Crystal & Case & Theory & Remark & Result \\
\hline
amorphous La2Si2O7 & one H2 molecule, at one cell's lowest site, centred 2.95 Å from the nearest atom of the undisturbed glass, closest contact H to O 2.68 Å, at rest & r²SCAN+rVV10 & a learned potential made the glass & net molecular charge (Bader) 0.00 e; bond length r of the molecule 0.754 Å; greatest distance moved by any atom of the glass 0.05 Å; deformation energy of the glass 0.01 eV \\
amorphous Si$_{30}$B$_{8}$O$_{72}$ (borosilicate glass, 4 B : 15 Si) & one triplet O2 molecule, most favorable site in one cell, center to nearest glass atom 3.15 Å before insertion, shortest contact after insertion 3.07 Å for O–O, no thermal motion & r²SCAN+rVV10 & the glass is a bond-switching model; the search can miss sites where the gas takes an electron or reacts & net molecular charge (Bader) -0.02 e; on-molecule spin as a fraction of the free-molecule spin (S/S$_{free}$) 0.99; bond length r of the molecule 1.224 Å; greatest distance moved by any atom of the glass 0.04 Å; deformation energy of the glass 0.00 eV \\
amorphous Sc2O3 & one H2 molecule, at one cell's lowest site, centred 2.25 Å from the nearest atom of the undisturbed glass, closest contact H to O 2.06 Å, at rest & r²SCAN+rVV10 & a learned potential made the glass; for the intact gas, which may also react with the glass & net molecular charge (Bader) -0.04 e; bond length r of the molecule 0.759 Å; greatest distance moved by any atom of the glass 0.10 Å; deformation energy of the glass 0.04 eV \\
amorphous GeSe$_{2}$ network & one H2 molecule, at one cell's bottleneck, in a ring of 10 Ge and 10 Se atoms, centred 2.5 Å from the nearest atom of the undisturbed glass, closest contact H to Se 2.54 Å, at the transition state & r²SCAN+rVV10 & a learned potential made the glass & net molecular charge (Bader) -0.03 e; bond length r of the molecule 0.749 Å; greatest distance moved by any atom of the glass 0.40 Å; deformation energy of the glass 0.10 eV \\
amorphous ZnSnO$_{3}$ network & one H2 molecule, most favorable site in one cell, center to nearest glass atom 2.32 Å before insertion, shortest contact after insertion 2.23 Å for H–O, no thermal motion & r²SCAN+rVV10 & a learned potential made the glass; for the intact gas, which may also react with the glass & net molecular charge (Bader) 0.00 e; bond length r of the molecule 0.749 Å; greatest distance moved by any atom of the glass 0.17 Å; deformation energy of the glass 0.07 eV \\